Task: estimate the DFT-HSE06 result for InTiPSe5 in C2/m.
Answer: calculated band gap 0.7 eV

Q: What does DFT-r2SCAN give for CuPt$_{3}$Y$_{2}$Si$_{4}$ in P$\bar{4}$m2?
A: The Si 3p orbital occupancy per atom is 3.0 and the mean energy of the filled silicon 3p states measured from the Fermi level is -4.12 eV.